DFT results

1. RbNpS2 (P63/mmc): HSE06 computed direct band gap 1.40 eV
2. Ag3OsCl2F6 (C2/m): r²SCAN magnitude of the Os spin magnetic moment with spin-orbit coupling 1.32 μ_B
3. CoSeO3·H2O (P21/c): r2SCAN+U+rVV10 shifted to the HSE06 gap index of refraction for b-polarized light (589 nm) 1.76, refractive index at 54° from [001] at a wavelength of 589 nm 1.86, refractive index n at 14° from [100] (λ = 589 nm) 1.92
4. NdIrGe2 (Immm): r²SCAN G-modulus 63.8 GPa, Young's modulus 164 GPa, Poisson's ratio (μ) 0.28, ρ_calc 10.1 g/cm^3, bulk modulus of elasticity 127 GPa, universal elastic anisotropy index 0.28